Simulation summary

r2SCAN+rVV10 gives ZrBr4 (space group P2/c) a magnetic moment per atom of 0.00 μB per atom. hybrid DFT (HSE06) gives Rb2SnF6 (space group P-3m1, No. 164) a calculated band gap of 7.93 eV.